[r²SCAN-D4/SMD//B3LYP-D4] Ge–H bond scission by HF₂⁻(aq) in the Ge(GeH₃)(OH)₂-H cluster model of germanium, 3 further explicit waters, etchant at 1 mol/L, associative path (remark: this method missed its lab check): free energy of the pre-reaction complex with respect to the isolated reactants at 25 °C = 13.6 kJ mol⁻¹, Gibbs free energy change at 25 °C from the separated reactants to transition state 1 (Ge-F bond-forming step) = 43.7 kJ mol⁻¹, ΔGIM relative to the sum of the isolated reactants (adduct intermediate, T = 25 °C) = 37.7 kJ mol⁻¹, G_rel of the second TS (Ge–H bond rupture with H transfer, 25 °C, zero at the isolated reactants) = 91.7 kJ mol⁻¹, Gibbs free energy of the product complex relative to the separated reactants at 25 °C = -15.4 kJ mol⁻¹